First-principles data

Task: estimate the HSE06 hybrid DFT result for a neutral Nᵢ center in rhombohedral CaScS₂ in R3̄m, no. 166 (28-atom cell, from the pure elements) (remark: doubtful: it includes the strain energy of another functional's geometry).
Answer: formation energy E_f 0.73 eV

Task: estimate the DFT (PBEsol) result for a neutral V_Rh center in hexagonal Rh₃Pt in P6₃/mmc, no. 194 (24-atom cell).
Answer: D(E) averaged from about 0.4 eV below to about 0.4 eV above EF 1.709 states/eV per atom

Task: estimate the MACE-MPA-0 (machine-learned potential) result for cubic Ca₂RuAlO₆ in Fm3̄m, no. 225 (remark: not the ground state).
Answer: Hill-averaged shear modulus GH 76.06 GPa, Young's modulus (Voigt–Reuss–Hill average) 198.0 GPa, elastic stiffness coefficient c11 276.5 GPa, elastic stiffness coefficient c12 111.3 GPa, elastic stiffness coefficient c44 71.97 GPa and highest phonon frequency at q = 0 for the cell used in the calculation 811.7 cm-1

Q: What does DFT (PBEsol) give for cubic TaCo₂ in Fd3̄m, no. 227?
A: The computed energy band gap is 0.00 eV.